First-principles data

Task: estimate the HSE06 result for C(Si)-H(i) in 4H-CSi (4H polytype, charge 0, spin 1/2, on the hexagonal site of Si, about Cs symmetry, nucleus: C with 4 Si at 1.88 to 1.89 Å, 4.35 Å from the atom with the most spin, mean of 2 alike).
Answer: principal ¹³C hyperfine value (smallest in size) 18.0 MHz, principal ¹³C hyperfine value (middle in size) 18.0 MHz, principal ¹³C hyperfine value (largest in size) 23.0 MHz and core-polarization part of the isotropic ¹³C hyperfine coupling -1.27 MHz